At the r²SCAN level, the (11-20) surface plane of RuPt (P-6m2, hexagonal) (d_slab = 8.2 Å) shows an E_vac − E_F of 5.01 eV.
According to PBEsol, the (10-10) surface plane of ZrTiN₂ (R-3m, rhombohedral) (d_slab = 4.5 Å) has an E_vac − E_F of 3.48 eV.